| Compound | System | Theory | Remark | Reaction threshold energy from thermochemistry at 0 K [eV] |
|---|---|---|---|---|
| the gas-phase dissociative electron attachment e⁻ + BHMeCl → BHCl⁻ + CH3 | - | ωB97M-V//ωB97X-D3(BJ) | not checked against measurements | 3.85 |
| the gas-phase dissociative electron attachment e⁻ + BCl(NH2) → B(NH2) + Cl⁻ | - | ωB97M-V//ωB97X-D3(BJ) | not checked against measurements | 0.04 |
| F⁻ production by DEA to gas-phase SF4Br with SF3Br as the neutral fragment | - | r2SCAN-D4//ωB97X-D3(BJ) | not checked against measurements; a species has a lower, rearranged form; the neutral has a lower form | -1.48 |
| gas-phase dissociative ionization e⁻ + Sn(NMe2)3 → Sn(NMe2)2⁺ + NMe2 + 2 e⁻ | - | PBE0-D3(BJ)//ωB97X-D3(BJ) | not checked against measurements | 7.77 |
| gas-phase electron-impact dissociative ionization Ni(NH2) + e⁻ → Ni⁺ + NH2 + 2e⁻ | - | PBE0-D3(BJ)//ωB97X-D3(BJ) | not checked against measurements; the double hybrid and the other functionals disagree | 10.47 |
| the gas-phase ion-pair formation e⁻ + NiCl2(NCMe) → NiCl(NCMe)⁺ + Cl⁻ + e⁻ | NCMe: acetonitrile | ωB97M-V//ωB97X-D3(BJ) | not checked against measurements | 7.09 |
| Cl⁻ production by DEA to gas-phase ScFCl2 with ScFCl as the neutral fragment | - | PBE0-D3(BJ)//ωB97X-D3(BJ) | not checked against measurements | 1.64 |
| gas-phase DEA channel C2F5Cl + e⁻ → CF2Cl⁻ + CF3 | parent molecule: chloropentafluoroethane | PBE0-D3(BJ)//ωB97X-D3(BJ) | not checked against measurements | 1.90 |